Within PBE0-D3(BJ)/SMD//B3LYP-D4, the SiF3-CH2NH2 cluster (modelling a low-k film, as deposited or after a plasma) undergoing Si-C bond cleavage by OH⁻ in water (3 additional explicit water molecules, 1 M etchant, associative pathway, not the lowest path found) (remark: this method missed its lab check) is found to have a ΔG‡ at 25 °C (maximum rise in G from the reactants or any prior minimum) of 130.2 kJ mol⁻¹.
Within HSE06 on r²SCAN geometries, N on P's site at the P core of the 90° Shockley partial in InP [F-43m] (Burgers vector 1/6⟨112⟩, line along ⟨110⟩, glide plane (111), core structure: glide set, with the double-period reconstruction, one defect per 16.7 Å of line) (remark: the same calculation in r2SCAN missed its lab check in Si) is found to have a binding energy to the dislocation (positive = attractive) at a Fermi level 0.55 eV above the VBM of 0.72 eV and a binding energy to the dislocation (positive = attractive) at a Fermi level 1.35 eV above the VBM of 0.90 eV.
K_i in t-hafnia was studied in DD-RSH-CAM (remark: this charge state isn't settled), where its minimum K–O interatomic distance in charge state +1 equals 2.31 Å, its minimum K–O interatomic distance in charge state 0 equals 2.32 Å and its minimum K–O interatomic distance in charge state -2 equals 2.34 Å.
Within HSE06 on r²SCAN geometries, substitutional Fe on the Si site at the C core of the basal 90° Shockley partial dislocation in silicon carbide [P63mc] (4H polytype, Burgers vector 1/3⟨1-100⟩, line along ⟨11-20⟩, glide plane (0001), core structure: glide set, with the double-period reconstruction, one defect per 12.3 Å of line) (remark: not checked against measurements) is found to have a Fermi level above the bulk VBM at which the defect in the bulk changes between charge states 0 and -1 of 0.88 eV and a Fermi level above the bulk VBM at which the defect in the bulk changes between charge states -1 and -2 of 2.86 eV.
Within r²SCAN+rVV10, the etch step (*O)3SiF + H2O(g) → (*O)2SiF(OH) + *OH (H2O breaking the Si-O back bond; biaxially strained by +4%) on single-silanol-terminated (101) surface of α-cristobalite SiO2 with a hydroxyl density of 4.9 nm⁻² (in-plane cell area of 1.76 nm²) (remark: the reference surface relaxed to a lower form) is found to have an outward supercell dipole with surface-bound products minus that of the starting surface of 0.28 e Å.
Within rev-vdW-DF2, HCOOH adsorbed on Ru(0001) precovered with 1.9 chd per nm² (1.59 nm² cell, chd: 1,3-cyclohexadiene) is found to have a q_Bader(ads) of -0.13 e, an adsorption-induced work function shift Δφ of 0.10 eV and a highest adsorbate normal-mode frequency (harmonic approximation) of 2972 cm⁻¹.
A Ga atom (bonded to 4 O; 2.82 Å from the defect) at interstitial H (charge -1; as H on metal; nearest metals Ga at 1.5 Å, Ga at 2.2 Å, Ga at 2.7 Å, Ga at 2.8 Å and Ga at 2.9 Å) in amorphous Ga2O3 was studied in HSE06 on r²SCAN geometries (remark: such values missed their lab check; a learned potential made the glass; usually not the lowest form at this charge), where its ⁷¹Ga quadrupolar coupling constant C_Q equals -11.4 MHz.
Within ωB97M-V/SMD//B3LYP-D4, the aqueous cleavage of the Si-O bond of Si(CH3)2-O in the ring Si(CH3)2O(SiH2O)3 (a cluster model of a low-k organosilicate) by HF with H3O⁺ (adduct-free direct pathway, 1 M etchant as a preformed complex, 3 added explicit waters) (remark: this method missed its lab check) is found to have a Gibbs free energy of the reactant complex relative to the separated reactants at 25 °C of 32.3 kJ mol⁻¹, a relative Gibbs energy of the TS at 25 °C (Si-F formation, Si-O cleavage and 3 H transfers, separated reactants = 0) of 87.5 kJ mol⁻¹ and a Gibbs free energy of the product complex relative to the separated reactants at 25 °C of 13.4 kJ mol⁻¹.
Within DFT-HSE06, interstitial O in amorphous InGaZnO4 (at a site where it rests at charge 0 as a peroxide ion, with O bonded to Ga at 1.98 Å, Zn at 2.23 Å, In at 2.25 Å, and O bonded to Ga at 1.97 Å, Zn at 2.43 Å, Fermi level at the conduction band minimum, against ½O2) (remark: a learned potential made the glass; not checked against measurements, and a related check on crystals missed; a single hole may be bound too weakly; one site in one model) is found to have an energy of formation for charge state -1 of -0.06 eV.
the aqueous equilibrium [Ta(C4H3O6)(OH)3]⁻ + H2O ⇌ [Ta(C4H3O6)(OH)4]²⁻ + H⁺ (ligand, in any protonation state: L-tartrate) was studied in PBE0-D3(BJ)/SMD//B3LYP-D4 with no outer waters and a literature proton hydration energy (remark: the same calculation in ωB97M-V/SMD missed its lab check; the method's mean absolute error on like measurements is 4.1 log units), where its −log Ka at 25 °C equals 10.8.
Within r²SCAN+rVV10, a C atom (in a molecule with no bond to the surface; bonded to H, C and 2 Co) of intact adsorbed dicobalt hexacarbonyl tert-butylacetylene on (0001)-oriented α-Al2O3 with its surface hydroxylated to 15.3 bridging OH per nm² (θ = 0.73 nm⁻²) is found to have a carbon–hydrogen bond length of 1.09 Å, a d_C-C of 1.34 Å, a carbon–cobalt bond length of 1.95 Å and a height above the topmost non-hydrogen atom of the adsorbate-free surface of 2.7 Å.
Within ωB97M-V//ωB97X-D3(BJ), the gas-phase protolysis MoO2F2 + (CH3)2NNH2 → MoO2(CH3N(CH3)NH)F + HF (remark: this method missed its lab check on activation energies; the saddle lies below the separated products) is found to have a Δ‡H at 298 K (singlet PES, referenced to separated reactants) of -1.4 kJ mol⁻¹.
Within rev-vdW-DF2//r²SCAN+rVV10, CO on GaAs(100)(2×2) terminated by As dimers carrying one H per dimer (associative (non-dissociative) adsorption at 0.78 nm⁻²) (remark: not checked against measurements) is found to have an adsorption energy (negative if bound) of -0.17 eV.
Within DFT-r2SCAN, Ir segregated at the Σ9 (221)[1-10] symmetric tilt grain boundary in bcc Mo (replacing the least crowded molybdenum atom, one solute atom for every 0.89 nm²) (remark: this method missed its lab check) is found to have a segregation energy relative to a substitutional site in bulk Mo (negative = favorable segregation) of -0.46 eV.
Within harmonic transition-state theory on RPBE//rev-vdW-DF2, the reaction HCHO* → HCO* + H* on Al-terminated NiAl(100) is found to have a 200 °C forward rate constant, log10(k/s⁻¹) of 6.6, a 300 °C forward rate constant, log10(k/s⁻¹) of 7.8, a 400 °C forward rate constant, log10(k/s⁻¹) of 8.6, a log10 of the reverse rate coefficient in s⁻¹ per surface site at 300 °C, for unit coverages of the reacting species of 4.6 and a log10 of the reaction probability per incident gas molecule at 300 °C of 0.0.
Within r²SCAN+rVV10, an isolated Co adatom on Ir(111) under 1.5% biaxial tensile strain is found to have a minimum adatom–Ir distance in the ground-state adsorption geometry of 2.43 Å, a perpendicular height over the clean surface's highest atom, in the most favorable site of 1.79 Å, a Bader charge in the ground-state adsorption site of 0.48 e, an adatom local spin magnetic moment, magnitude, by Hirshfeld analysis at the energetically most favorable site of 2.27 Bohr magnetons and a hcp-hollow energy minus fcc-hollow energy of -0.062 eV.
Within DFT (LDA), a bilayer of BiTeI (Te-Bi-I from the bottom) in AbC AbC stacking (sites lettered from the bottom, anions in capitals) (remark: not checked against measurements) is found to have a VBM energy with the top-side vacuum level set to zero of -5.929 eV and an EC − E_vac,top of -4.764 eV.
Within DFT-r2SCAN, the (Al_Y–F_O) defect complex in cubic yttria [Ia-3] (charge +1, C1 symmetry, atom: the defect's F, with 3 Y and 2 O as neighbours) is found to have an Einstein wavenumber ν̃_E in the stiffest direction with the remaining atoms held fixed of 407 cm⁻¹, a single-atom vibrational frequency along the axis of intermediate stiffness with all other atoms frozen of 290 cm⁻¹ and a lowest vibrational wavenumber from the single-atom partial Hessian (all other atoms frozen) of 203 cm⁻¹.
Within r²SCAN+rVV10, the reaction Si-H* + Mn(EtCp)2 → Si-Mn(EtCp)* + EtCpH (ligand exchange on a hydrogen-ended surface) on Si(100)-(2×1), with one H on each dimer atom (1.18 nm² cell) (remark: not checked against measurements; the path was followed in a higher electronic state) is found to have a desorption energy of the volatile product of 0.97 eV.
Within r²SCAN-D4/SMD//B3LYP-D4, the aqueous cleavage of the Si-Si bond of Si(OSiH3)(SiH3)2-SiH3 (a cluster model of silicon under its native oxide) by HF2⁻ (3 further explicit waters, etchant at 1 mol/L, associative path) (remark: this method missed its lab check; the change with temperature is unreliable) is found to have a decadic logarithm of the Eyring–Polanyi rate per bond in s⁻¹ at 80 °C with etchant at 1 mol dm⁻³ of -0.4.
Within DFT-r2SCAN, Rh_Sc in cubic scandia [Ia-3] (substitutional site 8a, coordination number 6 with O ligands, mean bond length at the site 2.12 Å) is found to have a Bader charge of the Rh atom in charge state +3 of 1.98 e, a Bader charge of the Rh atom in charge state +2 of 1.86 e, a Bader charge of the Rh atom in charge state +1 of 1.65 e, a Bader charge of the Rh atom in charge state 0 of 1.36 e, a Bader charge of the Rh atom in charge state -1 of 1.02 e and a Bader charge of the Rh atom in charge state -2 of 0.66 e.
The band of the Hf-O stretch of OH bonded to Hf and Zr (mixed with the bend of OH bonded to Hf and Zr; Hf-O stretch of O bonded to Hf and two Zr; one mode per cell) at the reacting site after the step O-H* + HfCl4 → O-HfCl3* + HCl on hydroxylated monoclinic ZrO2(-111), with 4.5 bridging OH per nm² (1.3 nm² cell) was studied in rev-vdW-DF2 (remark: such values missed their lab check in r2SCAN+rVV10; the product may have lower forms; less sure, as it couples to atoms that were held), where its harmonic wavenumber equals 582 cm⁻¹.
Within HSE06 on r²SCAN geometries, an In atom (bonded to 5 O; to 6 O without the defect; 2.47 Å from the defect) at an O vacancy (charge 0; the missing O was bonded to 2 In and 2 Zn; nearest metals In at 1.5 Å, Zn at 2.0 Å, In at 2.5 Å, Zn at 2.5 Å and Zn at 3.3 Å) in indium zinc oxide (amorphous, 1 In per 5 Zn) (remark: such values missed their lab check, which had only other elements; a learned potential made the glass; includes a lasting rearrangement of the glass) is found to have a C_Q (e²qQ/h) of ¹¹⁵In of -218 MHz.
An O atom (neighbours Ga at 1.85 Å (which has 4 O), Ga at 1.90 Å (4 O), Zn at 1.94 Å (4 O); 2.88 Å from the defect) at an O vacancy (charge +2; the missing O was bonded to 1 Ga and 3 Zn; nearest metals Zn at 2.1 Å, Ga at 2.3 Å, Zn at 2.5 Å, Zn at 2.7 Å and Zn at 2.9 Å) in amorphous Ga-Zn oxide (Ga:Zn = 1:2) (1 eV broadening, energy scale calibrated to ZnO's measured peak) was studied in r²SCAN with a full core hole (remark: not checked against measurements; a learned potential made the glass; includes a lasting rearrangement of the glass), where its oxygen K-edge photoabsorption cross section at peak 1 of 2 equals 1.55 Mb and its X-ray absorption cross-section σ at the 2nd of 2 O K-edge peaks equals 0.70 Mb.